When Cd2 Mg1 S2 Se1 (Imm2, No. 44) is calculated with PBEsol, the total (electronic + ionic) dielectric constant is 8.9.
We ran PBEsol on Ag1 Ca2 Ge4 Mn3 (C222, No. 21) (remark: doubtful) and found that its E_f is -0.33 eV atom⁻¹.
When ordered ZnSe0.75Te0.25 (Cm, No. 8) is calculated with r2SCAN, the atomic volume is 24.2 A^3/atom.
We ran r2SCAN on ZrAuLi2 (Pmm2) and found that its electrical resistivity at 300 K is 54.2 micro-ohm cm.
We ran r2SCAN on Na2 S1 Sn1 Te3 Zn1 (Cm, No. 8) (on the lattice of Ag2ZnSnSTe3) and found that its min. optical phonon freq. at Γ (imag. as negative) is 19.77 1/cm.
We ran r2SCAN on Ba3Mn2O8 (R-3m) and found that its largest single-site spin moment (m_max) is 1.537 μB.
When Ga3 Mg1 O1 (Pm-3m, No. 221) is calculated with HSE06 (remark: doubtful: the cell is unstable against strain in DFT), the elastic tensor component C11 is 41.90 GPa, the elastic tensor component C12 is 65.25 GPa and the elastic tensor component C44 is -16.17 GPa.
When Ag1 Mg1 O2 (Cmmm, No. 65) is calculated with MACE-MPA-0 (machine-learned potential), the bulk modulus B is 138 GPa.
When ZrAuGe2 (P4/nmm) is calculated with HSE06, the elastic tensor component C33 is 174.3 GPa, the elastic tensor component C44 is 64.25 GPa, the polycrystalline Poisson's ratio ν (Hill average) is 0.306, the longitudinal sound velocity vl (polycrystalline) is 4.502 km/s, the transverse wave speed cT in a polycrystalline solid is 2.381 km/s and the elastic-constant Debye temperature TD is 302.2 K.
When Cs1 S2 Y1 (R-3m, No. 166) is calculated with r2SCAN, the min. optical phonon freq. at Γ (imag. as negative) is 62.45 1/cm.
When Se2 Te1 (R-3m, No. 166) (+1.5% uniaxial strain along [1-100]) is calculated with rev-vdW-DF2, the atomic volume is 28.0 A^3/atom.
When ordered ZnS0.25Te0.75 (Pmm2, No. 25) is calculated with HISS+SOC, the theoretical smallest direct gap is 2.045 eV.